DFT results

slab model of the orthorhombic Pca21 HfO2 (011) surface (free-standing, 8 cation layers), polar axis c, at -3% biaxial strain, with 1 × (OH⁻ added on the positive face and H⁺ added on the negative face) per 35 Å² cell | LDA on r²SCAN+rVV10 geometries (remark: not checked against measurements; it may have no barrier to the lower form; sensitive to the arrangement of H; only metastable) | E_vac at the face with positive polarisation charge referenced to E_vac at the face with negative polarisation charge: 0.50 eV
slab model of the orthorhombic Pca21 Hf0.5Zr0.5O2 (001) surface (free-standing, 8 cation layers), polar axis c, Hf and Zr in alternate planes, with 1 × (OH⁻ added on the positive face and H⁺ added on the negative face) per 26 Å² cell | LDA on r²SCAN+rVV10 geometries (remark: not checked against measurements; sensitive to the arrangement of H) | E_vac at the face with positive polarisation charge referenced to E_vac at the face with negative polarisation charge: 0.27 eV